monoclinic HfO2 (P2_1/c), defect pair of Ca substituting for Hf and a missing O atom (Ca_Hf–v_O), charge -1, spin 1/2, on the O site with 3 Hf at a mean 2.08 Å, about C1 symmetry, nucleus: O with 3 Hf at 2.06 to 2.11 Å, 2.11 Å from the atom with the most spin by HSE → ¹⁷O A-tensor eigenvalue of smallest magnitude -2.77 MHz, ¹⁷O principal hyperfine coupling constant (middle by magnitude) -3.30 MHz, ¹⁷O A-tensor eigenvalue of largest magnitude -13.2 MHz, core-polarization contribution to the ¹⁷O isotropic hyperfine coupling constant 1.43 MHz